NbW2CN2 [P-6m2], (0001) plane strained biaxially by -0.8% by PET-OMAD-S (machine-learned potential) => volume 10.2 Å³/atom
ScInN2 [C2/m], +0.75% shear strain between [001] and [010] by GGA-PBEsol => static dielectric constant 46.8
Nb3Mo3Al2 [Pmm2], +0.8% uniaxial strain along [100] by GGA-PBEsol => density of states within about 0.2 eV of the Fermi level 0.910 states/eV per atom, energy relative to the unstrained cell 0.869 meV/atom, uniaxial stress, positive in tension 2.332 GPa
V3TaNb2C6 [P-6] by optB88-vdW => calculated band gap 0.00 eV